With optB86b-vdW, we obtain for a (11-20)-oriented GaAlNP surface (#156) (3.5 Å thick) (remark: doubtful: it includes the strain energy of another functional's geometry) a γ_surf of 0.56 J/m^2.